Calculated properties

* Eu3Cu2Se4 (C2/c): r2SCAN theoretical lowest direct bandgap 0.32 eV
* rhombohedral ZnNi4O8 (R-3m): r²SCAN+U theoretical lowest direct bandgap 0.29 eV
* orthorhombic CoSc2ZrO6 (Ibca): r²SCAN+U theoretical lowest direct bandgap 3.72 eV
* wurtzite-derived beryllium silicon nitride: HSE06 theoretical lowest direct bandgap 6.66 eV, density 3.26 g cm⁻³, E_hull (compound itself excluded from the hull) -140 meV per atom; vs lab value: density = 3.24 g/cm³ (298 K, X-ray)
* trigonal LiYZn2S4 (P-3m1): HSE06 theoretical lowest direct bandgap 3.48 eV
* wurtzite manganese(II) oxide: HSE06 theoretical lowest direct bandgap 2.01 eV, density 4.46 g cm⁻³; vs lab value: MnO (manganosite, cubic, Fm-3m): density = 5.37 g/cm³
* orthorhombic iridium diselenide (Pnma), NSP calculation: r²SCAN+rVV10 theoretical lowest direct bandgap 0.63 eV
* MgScHfTiO6 (R3): r²SCANh theoretical lowest direct bandgap 2.02 eV, density 5.79 g cm⁻³, E_hull (compound itself excluded from the hull) 37 meV per atom